Computed values

Ca₃SnI₂ (space group P3₁12) by r2SCAN+rVV10 -> D_calc 3.96 g cm⁻³, crystal binding energy relative to isolated atoms 3.42 eV/atom
Os₂TaAl (space group Fm-3m) by r2SCAN meta-GGA -> D_calc 16.49 g cm⁻³, E_compound − E_competing phases -185 meV atom⁻¹, crystal binding energy relative to isolated atoms 7.60 eV/atom, electronic density of states at the Fermi level N(E_F) 0.03 per eV per atom